DFT results

[r²SCAN] TiFe₄Si₃ [P4/mmm]: formation energy relative to the convex hull = 0.0 meV per atom, energy of cohesion = 5.08 eV/atom, density ρ = 6.90 g/cm³
[r2SCAN+rVV10] C12H8N2O4Zn [Fdd2]: nearest-neighbour H–C distance = 1.08 Å, nearest-neighbour C–O distance = 1.25 Å, nearest-neighbour N–C distance = 1.34 Å, nearest-neighbour C–C distance = 1.39 Å, nearest-neighbour Zn–O distance = 2.01 Å
[r²SCAN] Au₆InO₈Cl [Fm3̄m]: heat of formation = -0.35 eV/atom
[r²SCAN] Rh₃AuGe₄ [Pm]: elastic tensor component C44 = 78.8 GPa, elastic tensor component C55 = 88.4 GPa, elastic tensor component C66 = 81.5 GPa, elastic tensor component C15 = 2.7 GPa, elastic tensor component C25 = -1.6 GPa, elastic tensor component C35 = 4.6 GPa
[r²SCAN] YCo₂GeSi [I4mm]: bulk modulus B0 = 148 GPa
[r²SCAN] Ag₄InSb [F4̄3m]: nearest-neighbour Ag–Ag distance = 2.79 Å, nearest-neighbour Ag–In distance = 3.27 Å, nearest-neighbour Ag–Sb distance = 3.27 Å
[r²SCAN] CaAlPaO₅ [C2/c]: ΔE(VB1–VB2) = 0.00 eV
[r2SCAN+rVV10] K₂TiBr₄F₂ [C2/m]: computed band gap Eg = 1.53 eV